Simulation summary

| Crystal | Space group | Case | Theory | Remark | Result |
|---|---|---|---|---|---|
| CaAl4O7 | C2/c | - | Slack's formula on r2SCAN's elastic constants | - | lattice thermal conductivity at 300 K by Slack's formula 3.3 W/(m K) |
| cobalt chromium oxide (CoCrO<sub>3</sub>) | R-3 | temperature: 300 | Boltzmann equation in r2SCAN | without scattering by spins | mean lattice thermal conductivity at 300 K by the Boltzmann equation in r2SCAN 59.46 W/(m K); lattice thermal conductivity in r2SCAN at 300 K in the worst direction 56.0 W/(m K); ratio of the best direction's lattice thermal conductivity to the worst's at 300 K by the Boltzmann equation in r2SCAN 1.18 |
| Sr5Cu2O8 | I4/mmm | - | r2SCAN+U | - | shear modulus 48 GPa; Young's modulus 125 GPa |
| cesium iron aluminum hydride (CsFeAlH<sub>6</sub>) | C2/m | non-spin-polarized | r2SCAN+rVV10 | - | volume 13.9 Å³ per atom |
| intermetallic Li<sub>2</sub>In<sub>3</sub>Sn<sub>3</sub> | R-3m | - | G0W0 from r2SCAN | - | lifetime of electrons at 2 eV by G0W0 13.2 fs; inelastic mean free path of electrons at 2 eV by G0W0 6.5 nm; inelastic mean free path of electrons at 5 eV by G0W0 1.8 nm; lifetime of holes at 2 eV by G0W0 8.1 fs; inelastic mean free path of holes at 2 eV by G0W0 3.7 nm |
| HgB<sub>2</sub>Se<sub>2</sub> | P-3m1 | - | r2SCAN+rVV10 | - | bulk modulus 46 GPa |
| bismuth indium nitride (BiInN<sub>2</sub>) | Pnma | - | r2SCAN+rVV10 | - | net moment 0.00 μB per atom |
| La<sub>2</sub>TiNbO<sub>3</sub>N<sub>3</sub> | Pm | (001) surface plane | r2SCAN | - | surface energy 1.27 J/m² |
| intermetallic Fe<sub>3</sub>Pt<sub>7</sub> | C2/m | - | r2SCAN+DMFT at 600 K with a fixed double counting | - | daylight transmittance of a metal's 10 nm film by DMFT 17 %; paramagnet's gap in DMFT's optics 0.0 eV; weight of the conductivity under 0.5 eV by DMFT, as a share of the bands' 56 %; absorption coefficient at 5000 nm by DMFT 36.6 per μm; reflectance at 5000 nm by DMFT 87 %; solar absorptance of a flat surface by DMFT 27 % |
| GaClF<sub>2</sub> | Imma | non-spin-polarized | r2SCAN+rVV10 | - | volume 14.3 Å³ per atom |
| zirconium tin oxide (ZrSn<sub>2</sub>O<sub>6</sub>) | Pbcn | (311) surface plane | r2SCAN | - | surface energy 1.39 J/m² |
| LiVO3 | P21/c | temperature: 300 | Boltzmann equation in r2SCAN | - | mean lattice thermal conductivity in r2SCAN at 300 K 1.62 W/(m K); lattice thermal conductivity in its worst direction at 300 K by the Boltzmann equation in r2SCAN 1.17 W/(m K); ratio of the best direction's lattice thermal conductivity to the worst's at 300 K by the Boltzmann equation in r2SCAN 2.00; mean width of the phonons, as a share of their frequency, at 300 K by the Boltzmann equation in r2SCAN 7.50 %; share of the lattice thermal conductivity that is tunnelling between modes at 300 K by the Boltzmann equation in r2SCAN 42.00 % |